Simulation summary

Calculations on ordered PtGa$_{1.75}$Al$_{0.25}$ (Amm2) with WC yield an E$_{form}$ of -0.6 eV atom⁻¹.

Calculations on Hf$_{3}$ZrCN$_{3}$ (Pmm2) (ε$_{biax}$ = -3% in the (001) plane) with LAK yield an electronic density of states near the Fermi level (within about 0.2 eV) of 0.249 states/eV per atom.

Calculations on Li$_{2}$NiMn$_{3}$O$_{8}$ (R-3m) with PBE+U yield a net magnetic moment μ of 0.0 μB/atom. Experiment gives LiNi0.5Mn1.5O4 (alloy, spinel) a saturation moment per atom of 0.469 μB (4.2 K).

Calculations on Zn$_{2}$SnSiO$_{6}$ (R3) with DFT-PBE yield a mean atomic volume of 11 A^3/atom.

Calculations on ZrTiCo$_{2}$Sb$_{2}$ (P-4m2) with BLYP (remark: doubtful) yield a one-third of the trace of the high-frequency dielectric tensor of 20.65 and a n$_{∞}$ (orientational average) of 4.545.

With DFT-PBE, we obtain for CoNiCuSn (P2$_{1}$/m) (uniaxial strain ∥ [001]: +1.5%) a net magnetic moment μ of 0.3 μB/atom.

Calculations on HfTa$_{2}$Nb$_{3}$C$_{6}$ (Cm) (ε$_{biax}$ = -3% in the (100) plane) with DFT-PBE yield an electronic density of states near the Fermi level (within about 0.4 eV) of 0.316 states/eV per atom.

Calculations on Nb$_{4}$Zn$_{3}$Al$_{6}$Si$_{3}$ (Pmm2) (ε$_{biax}$ = +2% in the (010) plane) with DFT-PBEsol yield an electronic density of states near the Fermi level (within about 0.4 eV) of 0.290 states/eV per atom, an E(ε) − E(0) of 8.526 meV atom⁻¹ and an average of the two in-plane principal stresses (tension taken as positive) of 4.495 GPa.

Calculations on Pb$_{4}$MnS$_{2}$Te$_{3}$ (C2/m) with DFT-PBE yield a calculated band gap of 0.1 eV.

Calculations on spinel Sc$_{2}$MnSe$_{4}$ (-4.5% strain along [001], no Poisson relaxation) with DFT-PBEsol yield a calculated band gap of 0.0 eV.

With DFT-PBE, we obtain for La2ScAlO6 (R-3) (+2% biaxial strain in the (0001) plane, other dimensions held) a calculated direct band gap of 4.263 eV.

With DFT-PBEsol, we obtain for YGaAl2N4 (P-42m) (+3.6% shear strain between [110] and [001]) an electron effective mass m* of 0.23 m_e.